{"compound": "AlGa3Sb4", "space_group": "P-43m, No. 215", "method": "DFT (LDA)", "energy of mixing from GaSb and AlSb in the F-43m structure [meV/atom]": 3.361}